{"formula": "Ti2GeN", "sg": "P63/mmc", "xc": "PBEsol", "magnetic moment [Bohr magnetons per atom]": 0.0}
{"formula": "Al2Se3", "sg": "R-3m", "xc": "HSE06+D3", "magnetic moment [Bohr magnetons per atom]": 0.0}
{"formula": "KClO4", "sg": "F-43m", "xc": "HSE06", "magnetic moment [Bohr magnetons per atom]": 0.0}
{"formula": "La2O4", "sg": "C2/m", "xc": "HSE06", "magnetic moment [Bohr magnetons per atom]": 0.0}
{"formula": "Li6Si2O7", "sg": "P-421m", "xc": "r²SCAN", "magnetic moment [Bohr magnetons per atom]": 0.0}
{"formula": "Zr5KS8", "sg": "C2/m", "xc": "r²SCAN", "remark": "the magnetic order is undecided", "magnetic moment [Bohr magnetons per atom]": 0.0}
{"formula": "Pd5Sc3", "sg": "Cmcm", "xc": "r²SCAN", "magnetic moment [Bohr magnetons per atom]": 0.0}
{"formula": "Fe7Ge", "sg": "Fm-3m", "xc": "r²SCAN", "magnetic moment [Bohr magnetons per atom]": 2.4}
{"formula": "AuMgCa", "sg": "Pnma", "xc": "r²SCAN", "magnetic moment [Bohr magnetons per atom]": 0.0}
{"formula": "CuZr2As", "sg": "P21/m", "xc": "r²SCAN", "magnetic moment [Bohr magnetons per atom]": 0.0}
{"formula": "sphene (TiCaSiO5)", "sg": "C2/c", "xc": "PBE0", "magnetic moment [Bohr magnetons per atom]": 0.0}
{"formula": "Rh2CeSi", "sg": "Cmcm", "xc": "r²SCAN", "remark": "the magnetic order is undecided", "magnetic moment [Bohr magnetons per atom]": 0.0}
{"formula": "chalcopyrite AlAgSe2", "sg": "I-42d", "xc": "r²SCAN", "magnetic moment [Bohr magnetons per atom]": 0.0}
{"formula": "WSn3O6", "sg": "R3", "xc": "r²SCAN", "magnetic moment [Bohr magnetons per atom]": 0.0}
{"formula": "Hf4N5", "sg": "I4/m", "xc": "r²SCAN", "magnetic moment [Bohr magnetons per atom]": 0.0}
{"formula": "orthorhombic ZnSiN2", "sg": "Pna21", "xc": "HSE06", "magnetic moment [Bohr magnetons per atom]": 0.0}
{"formula": "PdSr2", "sg": "C2/m", "xc": "r2SCAN+rVV10", "magnetic moment [Bohr magnetons per atom]": 0.0}
{"formula": "kesterite Ag2ZnGeS4", "sg": "I-4", "xc": "HSE06", "magnetic moment [Bohr magnetons per atom]": 0.0}
{"formula": "stannite ZnAg2SiS4", "xc": "r²SCAN", "magnetic moment [Bohr magnetons per atom]": 0.0}
{"formula": "AlHg2CuTe4", "sg": "I-42m", "xc": "HSE06", "magnetic moment [Bohr magnetons per atom]": 0.0}
{"formula": "Nb2Bi2CaO9", "sg": "Cmc21", "xc": "r2SCAN+rVV10", "magnetic moment [Bohr magnetons per atom]": 0.0}
{"formula": "NbHoSr2O6", "sg": "I4/m", "xc": "r²SCAN", "remark": "4f moments left out", "magnetic moment [Bohr magnetons per atom]": 0.0}
{"formula": "ordered Sr0.5Ca0.5O2", "sg": "C2", "xc": "r2SCANh", "magnetic moment [Bohr magnetons per atom]": 0.0}
{"formula": "Ga10CoLa3", "sg": "Immm", "xc": "PBEsol", "magnetic moment [Bohr magnetons per atom]": 0.0}
{"formula": "V2Ni2SrO8", "sg": "I41cd", "xc": "r2SCAN+U", "magnetic moment [Bohr magnetons per atom]": 0.0}
{"formula": "Mo3CsS3", "sg": "P63/m", "xc": "r2SCAN+rVV10", "magnetic moment [Bohr magnetons per atom]": 0.0}
{"formula": "MgO", "sg": "F-43m", "xc": "r2SCAN+rVV10", "magnetic moment [Bohr magnetons per atom]": 0.0}
{"formula": "ordered Ta0.5Nb0.5C", "sg": "R-3m", "xc": "PBEsol", "magnetic moment [Bohr magnetons per atom]": 0.0}
{"formula": "MnBa2Te3", "sg": "Pnma", "xc": "r2SCAN+rVV10", "magnetic moment [Bohr magnetons per atom]": 0.0}
{"formula": "Ga5Ni", "sg": "I4/mcm", "xc": "PBEsol", "magnetic moment [Bohr magnetons per atom]": 0.0}
{"formula": "sphalerite (ZnS)", "xc": "HSEsol", "magnetic moment [Bohr magnetons per atom]": 0.0}
{"formula": "MgZn3Se4", "sg": "P-43m", "xc": "HSE06", "magnetic moment [Bohr magnetons per atom]": 0.0}